r2SCAN gives Ga2SnTe (I-42d) a bulk modulus B0 of 44 GPa.
r2SCAN+U gives O4SnV (I4_1md) a bulk modulus B0 of 218 GPa.
r2SCAN gives Sc6Sb5Te (C2/m) a bulk modulus B0 of 70 GPa.
r2SCAN predicts that arsenic pentasulfide (As2S5) (Fdd2) has a bulk modulus B0 of 7 GPa.
r2SCAN+rVV10 gives Ca5P8 (C2/m) a bulk modulus B0 of 59 GPa.
r2SCAN gives AlGa2Mn5 (I4/mmm) a bulk modulus B0 of 73 GPa.
r2SCAN+rVV10 gives Cd4HgS5 (I-4) a bulk modulus B0 of 63 GPa.
r2SCAN predicts that CdS5Zn4 (P3m1) has a bulk modulus B0 of 73 GPa.
r2SCAN predicts that Ba2BiIrO6 (R-3) has a bulk modulus B0 of 137 GPa.
PBEsol gives orthorhombic Ni3Sb a bulk modulus B0 of 195 GPa.
r2SCAN+rVV10 gives Fe3Hf2Si (P6_3/mmc) a bulk modulus B0 of 172 GPa.
r2SCAN gives C4MoNTi4 (P6_3/mmc) a bulk modulus B0 of 291 GPa.
r2SCAN predicts that Al3N4Sc (Amm2) has a bulk modulus B0 of 188 GPa.
r2SCAN gives Al4CoGd (Pmma) a bulk modulus B0 of 101 GPa.
r2SCAN gives AgF8Hg2Y (I4/mmm) a bulk modulus B0 of 97 GPa.
r2SCAN predicts that Mg4Nb2O9 (P-3c1) has a bulk modulus B0 of 160 GPa.